Simulation summary

r²SCAN+rVV10 gives thallium bismuth ditelluride (P63/mmc) a density of 7.95 g/cm³, an energy above competing phases of 10 meV/atom and a cohesive energy of 2.81 eV/atom. In the lab, TlBiTe2 (R-3m) shows a density of 8.06 g/cm³.
DFT (r2SCAN) gives Ca4Ru2P (C2) a density of 3.60 g/cm³, an energy above competing phases of 298 meV/atom, a cohesive energy of 3.66 eV/atom and a states at Fermi level of 0.35 per eV per atom.
DFT (r2SCAN) gives GeSi2O6 (P43212) a density of 2.90 g/cm³, an energy above competing phases of 36 meV/atom and a cohesive energy of 5.95 eV/atom.
DFT-PBE predicts that PtIrF8 (C2) has a density of 6.46 g/cm³, an energy above competing phases of 54 meV/atom, a cohesive energy of 3.52 eV/atom and a states at Fermi level of 0.54 per eV per atom.
DFT (r2SCAN) gives NaGaH4 (Ama2) a density of 2.04 g/cm³, an energy above competing phases of -28 meV/atom and a cohesive energy of 2.37 eV/atom.
r²SCAN+rVV10 predicts that LiBeN (P21/c) has a density of 1.99 g/cm³, an energy above competing phases of -79 meV/atom and a cohesive energy of 4.46 eV/atom.
r²SCAN+D3 predicts that defect chalcopyrite zinc selenogallate (I-4) has a density of 5.21 g/cm³ and an energy above competing phases of -28 meV/atom. Measurements on it find a density of 5.21 g/cm³ (defect chalcopyrite, structure uncertain).
DFT (r2SCAN) predicts that WB3P5 (P63mc) (no spin) has a density of 5.19 g/cm³ and a cohesive energy of 5.26 eV/atom.
DFT (r2SCAN) gives NaCaSiO3(OH) (P21) a density of 2.80 g/cm³, an energy above competing phases of -9 meV/atom and a cohesive energy of 5.32 eV/atom.
r²SCAN+rVV10 predicts that Cs3AlO3 (C2/m) has a density of 5.06 g/cm³, an energy above competing phases of -2 meV/atom and a cohesive energy of 4.25 eV/atom.
DFT (r2SCAN) gives B2 TaRu (Pm-3m) a density of 14.84 g/cm³, a cohesive energy of 7.46 eV/atom and a states at Fermi level of 0.99 per eV per atom. In experiments on TaRu (L1_0, P4/mmm), the density is 14.83 g/cm³.
DFT-PBE gives SrIrP (P213) a density of 7.97 g/cm³, an energy above competing phases of -142 meV/atom, a cohesive energy of 5.13 eV/atom and a states at Fermi level of 0.23 per eV per atom.
DFT-PBE predicts that AsSeI (P21/m) has a density of 4.46 g/cm³, an energy above competing phases of -36 meV/atom and a cohesive energy of 2.49 eV/atom.
DFT (r2SCAN) predicts that Ag3F8 (P21/c) has a density of 5.27 g/cm³, an energy above competing phases of 32 meV/atom and a cohesive energy of 2.61 eV/atom.
DFT (r2SCAN) gives HfFeP (Pnma) (no spin) a density of 10.95 g/cm³, a cohesive energy of 5.73 eV/atom and a states at Fermi level of 0.72 per eV per atom.
r²SCAN+U+rVV10 predicts that Rb2CoPdCl6 (P4/mmm) has a density of 3.82 g/cm³ and an energy above competing phases of 22 meV/atom.
r²SCAN+rVV10 predicts that Rb2Pb2Se3 (R3) has a density of 5.72 g/cm³, an energy above competing phases of 6 meV/atom and a cohesive energy of 3.23 eV/atom.
DFT (r2SCAN) predicts that plutonium(VI) oxide (Pm-3m) has a density of 7.08 g/cm³, a cohesive energy of 5.40 eV/atom and a states at Fermi level of 0.597 per eV per atom.
DFT-PBE gives NdIrAl4Si2 (P4/mmm) a density of 5.69 g/cm³, an energy above competing phases of -16 meV/atom and a states at Fermi level of 0.27 per eV per atom.
DFT (r2SCAN) gives FeRuPt6 (Pm-3m) a density of 18.55 g/cm³, an energy above competing phases of 49 meV/atom, a cohesive energy of 5.76 eV/atom and a states at Fermi level of 0.83 per eV per atom.
DFT (r2SCAN) predicts that Ba3Mn2Ni4As6 (I4mm) has a density of 6.47 g/cm³, an energy above competing phases of 73 meV/atom, a cohesive energy of 3.98 eV/atom and a states at Fermi level of 0.42 per eV per atom.
DFT (r2SCAN) predicts that ilmenite silver metaantimonate (R-3) has a density of 6.67 g/cm³, an energy above competing phases of 19 meV/atom and a cohesive energy of 3.92 eV/atom.
DFT (r2SCAN) predicts that YNi4Tl (F-43m) has a density of 10.12 g/cm³, an energy above competing phases of 36 meV/atom, a cohesive energy of 4.37 eV/atom and a states at Fermi level of 0.67 per eV per atom.
DFT (r2SCAN) predicts that NiMnS2 (R-3m) has a density of 4.77 g/cm³, an energy above competing phases of 40 meV/atom and a cohesive energy of 4.21 eV/atom.
rev-vdW-DF2 gives NaGeCl3 (P63) a density of 2.52 g/cm³ and an energy above competing phases of 21 meV/atom.
r²SCAN+rVV10 gives yttrium oxide hydroxide (Pmn21) a density of 4.72 g/cm³, an energy above competing phases of 33 meV/atom and a cohesive energy of 5.98 eV/atom.
r²SCAN+rVV10 predicts that Mg2GeSe4 (I-42m) has a density of 3.82 g/cm³, an energy above competing phases of 58 meV/atom and a cohesive energy of 3.58 eV/atom.
DFT (r2SCAN) predicts that Th3Zn2Sn4 (I-42d) has a density of 9.21 g/cm³, an energy above competing phases of 49 meV/atom, a cohesive energy of 4.27 eV/atom and a states at Fermi level of 0.19 per eV per atom.
r²SCAN+rVV10 predicts that NaN3 (C2/m) has a density of 2.00 g/cm³, an energy above competing phases of -17 meV/atom and a cohesive energy of 4.05 eV/atom. When NaN3 (F5_1, trigonal, R-3m) is measured, the density is 1.846 g/cm³.
r²SCAN+rVV10 gives BeNiO3 (R3m) a density of 4.37 g/cm³, an energy above competing phases of 74 meV/atom and a cohesive energy of 5.17 eV/atom.
r²SCAN+U predicts that tetragonal scheelite bismuth vanadium tetraoxide has a density of 7.05 g/cm³ and an energy above competing phases of -60 meV/atom. When BiVO4 (pucherite, Pbcn) is measured, the density is 6.57 g/cm³.
DFT (r2SCAN) predicts that NaAgCuF6 (C2/c) has a density of 4.50 g/cm³, an energy above competing phases of 22 meV/atom and a cohesive energy of 3.32 eV/atom.